Simulation summary

Calculations on triclinic bikitaite (LiAlSi2O6·H2O) with r2SCAN meta-GGA (remark: signs depend on the cell's orientation) yield a SHG coefficient d11 of -0.41 pm/V, a SHG coefficient d13 of 0.12 pm/V, a SHG coefficient d32 of -0.10 pm/V, a SHG coefficient d33 of 0.08 pm/V, a SHG coefficient d22 of -0.07 pm/V and a SHG coefficient d16 of 0.06 pm/V.
With r2SCAN meta-GGA, we obtain for SrCaZnAs2 (space group Cmc21) (remark: signs depend on the cell's orientation) a SHG coefficient d33 of 15.5 pm/V, a SHG coefficient d32 of 6.05 pm/V and a SHG coefficient d31 of 0.07 pm/V.
Calculations on scandium tin tantalum oxide (ScSnTaO6) (space group P4_2nm, #102) with r2SCAN meta-GGA (remark: signs depend on the cell's orientation) yield a SHG coefficient d33 of -2.00 pm/V and a SHG coefficient d31 of -1.26 pm/V.
Calculations on lithium indium diphosphate (space group P2_1, #4) with r2SCAN meta-GGA (remark: signs depend on the cell's orientation) yield a SHG coefficient d22 of -0.22 pm/V, a SHG coefficient d14 of 0.17 pm/V, a SHG coefficient d16 of 0.03 pm/V and a SHG coefficient d23 of 0.03 pm/V.
With r2SCAN meta-GGA, we obtain for Ba(BF4)(PF6) (space group P-62m) (remark: signs depend on the cell's orientation) a SHG coefficient d11 of 0.04 pm/V.
Calculations on CdGa4As4Se (space group R3m, #160) with r2SCAN meta-GGA (remark: signs depend on the cell's orientation) yield a SHG coefficient d33 of 136 pm/V, a SHG coefficient d22 of -104 pm/V and a SHG coefficient d31 of -73.9 pm/V.
With r2SCAN meta-GGA, we obtain for 4H-lead iodide (remark: signs depend on the cell's orientation) a SHG coefficient d33 of -2.33 pm/V and a SHG coefficient d31 of -1.27 pm/V.
With r2SCAN meta-GGA, we obtain for calcium silver scandium fluoride (CaAgScF6) (space group P4_2nm, #102) (remark: signs depend on the cell's orientation) a SHG coefficient d31 of -0.42 pm/V and a SHG coefficient d33 of -0.22 pm/V.